Calculated properties

We ran GGA-PBEsol on a neutral Bi vacancy (site 1 of 2) in NiBi2SnO6 (space group R3) (30-atom simulation cell) and found that its average outward displacement of the defect's nearest neighbors is 0.324 Å and its maximum host-atom displacement is 0.690 Å. We ran GGA-PBEsol on a neutral Al-on-Bi antisite defect (site 2 of 2) in Bi2FeAlO6 (space group R3) (40-atom simulation cell) (remark: not the ground state) and found that its average outward displacement of the defect's nearest neighbors is -0.281 Å and its maximum host-atom displacement is 0.464 Å. When a neutral Pd-on-La antisite defect in ThCr2Si2-type LaPd2As2 (25-atom simulation cell) is calculated with GGA-PBE, the average outward displacement of the defect's nearest neighbors is 0.018 Å and the maximum host-atom displacement is 0.148 Å. We ran GGA-PBEsol on a neutral Bi vacancy (site 1 of 2) in CaCdBi4O12 (space group Pm) (36-atom simulation cell) and found that its average outward displacement of the defect's nearest neighbors is 0.058 Å and its maximum host-atom displacement is 0.852 Å. We ran GGA-PBE on a neutral Ni-on-Si antisite defect in CoNi3Si8 (space group Fmmm) (24-atom simulation cell) and found that its average outward displacement of the defect's nearest neighbors is 0.144 Å and its maximum host-atom displacement is 0.209 Å. When a neutral Ge vacancy (site 2 of 5) in ordered Ge0.625Si0.375 (space group P3m1) (32-atom simulation cell) is calculated with GGA-PBE, the average outward displacement of the defect's nearest neighbors is -0.166 Å and the maximum host-atom displacement is 0.530 Å. We ran PBE+D3(BJ) on a neutral Hf vacancy in HfSe2 (space group P-3m1) ((0001)-oriented, in-plane biaxial strain of -1.5%, supercell size 27 atoms) and found that its average outward displacement of the defect's nearest neighbors is 0.043 Å and its maximum host-atom displacement is 0.053 Å. When a neutral Ge-on-Co antisite in CoNiGe4 (space group R-3m) (24-atom cell) is calculated with GGA-PBEsol, the average outward displacement of the defect's nearest neighbors is 0.158 Å and the maximum host-atom displacement is 0.167 Å. We ran r²SCAN on a neutral S-on-Se antisite (next to 3 Cd and 1 Zn) in CdZn5S3Se3 (space group P3m1) (36-atom cell) and found that its average outward displacement of the defect's nearest neighbors is -0.088 Å and its maximum host-atom displacement is 0.105 Å. When a neutral K vacancy in KSc3VP4 (space group P-43m) (36-atom simulation cell) is calculated with DFT-LDA, the average outward displacement of the defect's nearest neighbors is -0.127 Å and the maximum host-atom displacement is 0.134 Å. When a neutral Al-on-Ga antisite defect in ordered ScGa0.5Al0.5O3 (space group R3) (40-atom simulation cell) is calculated with GGA-PBEsol, the average outward displacement of the defect's nearest neighbors is -0.057 Å and the maximum host-atom displacement is 0.066 Å. When a neutral Ge-on-Si antisite in Ge3SiO8 (space group C2/m) (48-atom cell) is calculated with r²SCAN, the average outward displacement of the defect's nearest neighbors is 0.073 Å and the maximum host-atom displacement is 0.082 Å. We ran GGA-PBEsol on a neutral O vacancy (site 1 of 2) in SrMnO3 (space group I4/mcm) (40-atom simulation cell) and found that its average outward displacement of the defect's nearest neighbors is 0.038 Å and its maximum host-atom displacement is 0.172 Å. We ran r²SCAN on a neutral Cu vacancy (site 3 of 3) in SrHfCu10 (space group P6/mmm) (36-atom simulation cell) and found that its average outward displacement of the defect's nearest neighbors is 0.086 Å and its maximum host-atom displacement is 0.304 Å. When a neutral Au vacancy in NiAs-type AuSn (32-atom simulation cell) is calculated with GGA-PBEsol, the average outward displacement of the defect's nearest neighbors is -0.111 Å and the maximum host-atom displacement is 0.162 Å. We ran PBE+D3(BJ) on a neutral Se vacancy in ordered InSe0.5S0.5 (space group P-6m2) (32-atom simulation cell) and found that its average outward displacement of the defect's nearest neighbors is -0.273 Å and its maximum host-atom displacement is 0.279 Å. When a neutral O vacancy (site 8 of 10) in ordered Ta1.5Nb0.5O5 (space group Pm) (28-atom simulation cell) is calculated with GGA-PBE, the average outward displacement of the defect's nearest neighbors is -0.017 Å and the maximum host-atom displacement is 0.132 Å. When a neutral Ta-on-Nb antisite defect in Ta2NbN3 (space group P-6) (36-atom simulation cell) is calculated with DFT-LDA, the average outward displacement of the defect's nearest neighbors is -0.008 Å and the maximum host-atom displacement is 0.008 Å. When a neutral Zn vacancy (next to 3 S and 1 Se) in ordered Hg0.5Zn0.5S0.5Se0.5 (space group P3m1) (32-atom simulation cell) is calculated with GGA-PBEsol, the average outward displacement of the defect's nearest neighbors is -0.009 Å and the maximum host-atom displacement is 0.188 Å. We ran r²SCAN on a neutral Mo-on-Al antisite defect (next to 8 Al, 2 Mo and 2 Ti) in TiMoAl6 (space group C2/m) (24-atom simulation cell) and found that its average outward displacement of the defect's nearest neighbors is -0.002 Å and its maximum host-atom displacement is 0.101 Å. We ran PBE+D3(BJ) on a neutral Te vacancy (site 2 of 4) in InSbSeTe2 (space group Cm) (30-atom simulation cell) and found that its average outward displacement of the defect's nearest neighbors is 0.220 Å and its maximum host-atom displacement is 0.238 Å. We ran PBE+D3(BJ) on a neutral Se vacancy (site 5 of 6) in TiMoSSe3 (space group P3m1) (36-atom simulation cell) and found that its average outward displacement of the defect's nearest neighbors is 0.019 Å and its maximum host-atom displacement is 0.093 Å. We ran GGA-PBEsol on a neutral Zn vacancy (site 1 of 4) in Mg3Zn4O7 (space group R3m) (42-atom simulation cell) and found that its average outward displacement of the defect's nearest neighbors is 0.257 Å and its maximum host-atom displacement is 0.263 Å. We ran GGA-PBEsol on a neutral Si vacancy in NdRh2Si2 (space group I4/mmm) (25-atom simulation cell) and found that its average outward displacement of the defect's nearest neighbors is 0.039 Å and its maximum host-atom displacement is 0.102 Å.